Simulation summary

SnSi2Ge3 in Imm2, +2.4% biaxial strain in the (001) plane, other dimensions held
functional: HSE06
computed VBM–CBM gap: 0.83 eV